Simulation summary

The initial uptake of B2H6 with no inhibitor on Si0.5Ge0.5(100)-(2×1) with one H on each dimer atom versus amorphous SiO2 with 4.1 OH per nm² (gas-phase precursor at a pressure of 10 Pa) was studied in transition-state theory on r²SCAN+rVV10 (no better than guessing on published processes) (remark: this method missed its lab check on sticking probabilities; first steps on ideal surfaces, not a film's selectivity; one patch of a glass that a learned potential made; the slab has a lower form; this approach missed its lab check on selectivity; uptake on H-terminated SiGe may be too low), where its uptake-rate ratio, H-terminated SiGe over SiO2, as log10, at 400 °C equals -2.7, its uptake-rate ratio, H-terminated SiGe over SiO2, as log10, at 500 °C equals -2.2 and its uptake-rate ratio, H-terminated SiGe over SiO2, as log10, at 600 °C equals -1.8.